{"compound": "YMoN3(110) surface", "space_group": "P21/m", "system": "film thickness 6.0 Å", "method": "HISS+SOC", "theoretical smallest direct gap [eV]": 3.191}
{"compound": "InAl4AsSb4", "space_group": "R3m", "system": "(11-20) surface, 8.7 Å film", "method": "HISS", "theoretical smallest direct gap [eV]": 1.992}
{"compound": "Cu2SiTe3(010) surface", "space_group": "Cc", "system": "film thickness 18.7 Å", "method": "HSE06", "theoretical smallest direct gap [eV]": 0.908}
{"compound": "Cs4PtO4(010) surface", "space_group": "C2/m", "system": "film thickness 13.2 Å", "method": "HSE06", "remark": "doubtful", "theoretical smallest direct gap [eV]": 0.366}
{"compound": "Ga2AlP2Sb(010) surface", "space_group": "Cm", "system": "film thickness 4.0 Å", "method": "HSE06", "theoretical smallest direct gap [eV]": 2.517}
{"compound": "Ga2BAs3", "space_group": "I-4m2", "method": "r²SCAN", "theoretical smallest direct gap [eV]": 0.875}
{"compound": "Ca2WO5", "space_group": "C2", "system": "(001) surface, 10.7 Å film", "method": "HSEsol", "theoretical smallest direct gap [eV]": 5.248}
{"compound": "In2AlNP2(010) surface", "space_group": "Imm2", "system": "film thickness 3.9 Å", "method": "r²SCAN", "theoretical smallest direct gap [eV]": 0.893}
{"compound": "CaSn2Te3(11-20) surface", "space_group": "P-3m1", "system": "film thickness 8.9 Å", "method": "r²SCAN", "theoretical smallest direct gap [eV]": 1.526}
{"compound": "Cs2K2CdP2(11-20) surface", "space_group": "R-3m", "system": "film thickness 14.4 Å", "method": "r²SCAN", "theoretical smallest direct gap [eV]": 0.781}
{"compound": "In6TeS2Se3", "space_group": "Cm", "system": "2D form, number of layers: 2", "method": "HISS", "theoretical smallest direct gap [eV]": 2.208}
{"compound": "Na2ZrTeO6", "space_group": "R-3", "method": "PBEsol", "theoretical smallest direct gap [eV]": 2.921}
{"compound": "perovskite SrHfS3", "space_group": "Pnma", "system": "(100) surface, 14.1 Å film", "method": "HISS+SOC", "theoretical smallest direct gap [eV]": 3.013}
{"compound": "SnGe2(110) surface", "space_group": "Imma", "system": "6.0 Å thick hydrogen-passivated film", "method": "vdW-DF3-opt2", "theoretical smallest direct gap [eV]": 1.907}
{"compound": "In2SnTeO8(010) surface", "space_group": "Cmmm", "system": "film thickness 7.0 Å", "method": "HSE06", "theoretical smallest direct gap [eV]": 3.086}
{"compound": "MgZn2P2(11-20) surface", "space_group": "P-3m1", "system": "film thickness 3.9 Å", "method": "HSE06", "theoretical smallest direct gap [eV]": 2.168}
{"compound": "WSTe", "space_group": "R3m", "system": "2D form, number of layers: 4", "method": "WC", "theoretical smallest direct gap [eV]": 1.530}
{"compound": "Sr2SiO4 (strontium orthosilicate)", "space_group": "Fddd", "system": "(001) face, film thickness 6.4 Å", "method": "r²SCAN", "theoretical smallest direct gap [eV]": 4.097}
{"compound": "NbO2", "space_group": "P-1", "system": "(010) surface, 8.6 Å film", "method": "HSE06", "remark": "doubtful", "theoretical smallest direct gap [eV]": 0.841}
{"compound": "Rb2ZrCl2I4(001) surface", "space_group": "C2/m", "system": "film thickness 6.4 Å", "method": "sX-LDA", "theoretical smallest direct gap [eV]": 2.601}
{"compound": "TlCl", "space_group": "Fm-3m", "measured": "TlCl (CsCl structure, Pm-3m): smallest direct gap 3.41 eV (4.2 K, X6+ to X6-)", "method": "evGW0@r2SCAN", "theoretical smallest direct gap [eV]": 4.145}
{"compound": "LaY4P5(100) surface", "space_group": "Immm", "system": "film thickness 8.0 Å", "method": "r2SCAN+SOC", "theoretical smallest direct gap [eV]": 0.179}
{"compound": "Ga3N2P", "space_group": "Imm2", "method": "BEEF-vdW", "theoretical smallest direct gap [eV]": 0.285}
{"compound": "NbVO5", "space_group": "P21/m", "method": "HISS", "theoretical smallest direct gap [eV]": 4.552}